Ag1 In1 Mg2 Se4 [I-42m, tetragonal], at a pressure of 1 GPa; r²SCAN; change in volume -1.901 %
In6 Ir1 [P4/mmm, tetragonal], at a pressure of 1 GPa; r²SCAN; change in volume -1.634 %
LaRu2SiAs [I4mm], at 6 GPa; r²SCAN; change in volume -4.198 %
ZrMoN [P4/nmm], at 16 GPa; r²SCAN; change in volume -5.436 %
As4 Cd2 Ge1 Si1 [I-4, tetragonal], at a pressure of 6 GPa; HSE06; change in volume -7.488 %
Cu3 Hf2 Rh1 [P4mm, tetragonal], at a pressure of 8 GPa; r²SCAN; change in volume -4.449 %
C5 P4 [R3c, rhombohedral], at a pressure of 1 GPa; r²SCAN+D3(BJ); change in volume -10.24 %
Al1 Ga2 N5 Sc2 [R3m, rhombohedral], at a pressure of 9 GPa; r²SCAN; change in volume -3.533 %
Ca1 Cs1 P1 [P4/nmm, tetragonal], at a pressure of 2 GPa; r²SCAN; change in volume -6.845 %
Se2 Sn1 Zn1 [R3m, rhombohedral], at a pressure of 2 GPa; r²SCAN+D3(BJ); change in volume -6.036 %
Gd1 O2 Sc1 [R-3m, rhombohedral], at a pressure of 12 GPa; PBEsol; change in volume -8.363 %
As1 B3 N2 [P3m1, trigonal], at a pressure of 2 GPa; r²SCAN; change in volume -0.840 %
alpha-KrF2, at a pressure of 2 GPa; HSE06+D3; change in volume -13.39 %
As1 B3 P1 Sb1 [P3m1, trigonal], at a pressure of 4 GPa; r²SCAN; change in volume -2.808 %
As2 Bi1 H3 Sr3 Zn3 [R3, rhombohedral], at a pressure of 5 GPa; HSE06; change in volume -8.738 %
Ge4 Si3 Sn1 [P3m1, trigonal], at a pressure of 1.5 GPa; r²SCAN; change in volume -1.953 %
Sc2RuIn [P4/mmm], at 6 GPa; r²SCAN; change in volume -5.244 %
Hf2MoIn [P4/mmm], at 4 GPa; r²SCAN; change in volume -2.855 %
Ba1 Mg1 O2 [P4/nmm, tetragonal], at a pressure of 8 GPa; HSE06; change in volume -6.683 %
Al2 Ga1 N3 [P-3m1, trigonal], at a pressure of 2 GPa; r²SCAN; change in volume -0.738 %
SrB2PtO6 [R-3], at 8 GPa; r²SCAN; change in volume -5.615 %
Ga2 O3 [R-3, rhombohedral], at a pressure of 3 GPa; r²SCAN; change in volume -1.554 %
Ag1 O2 Sc1 [P63/mmc, hexagonal], at a pressure of 8 GPa; r²SCAN; change in volume -5.283 %
B2 N1 P1 [P-4m2, tetragonal], at a pressure of 6 GPa; r²SCAN; change in volume -2.444 %
Pb3 S3 Se2 Sn2 [R3m, rhombohedral], at a pressure of 1 GPa; r²SCAN; change in volume -1.776 %
4H-SiC [P63mc, hexagonal], at a pressure of 15 GPa; r²SCAN; change in volume -5.718 %
Ge1 Si5 [P3m1, trigonal], at a pressure of 1 GPa; r²SCAN; change in volume -1.041 %
Al1 As1 Ga2 N2 [P3m1, trigonal], at a pressure of 6 GPa; r²SCAN; change in volume -4.225 %
Mg1 O3 Zn2 [I-4m2, tetragonal], at a pressure of 10 GPa; r²SCAN; change in volume -5.997 %
Mg4 O5 Zn1 [I4/mmm, tetragonal], at a pressure of 6 GPa; r²SCAN; change in volume -3.155 %
Al1 B3 Ga1 N5 [R3m, rhombohedral], at a pressure of 20 GPa; r²SCAN; change in volume -6.245 %
Mg2 S1 Se1 [R-3m, rhombohedral], at a pressure of 10 GPa; r²SCAN; change in volume -10.32 %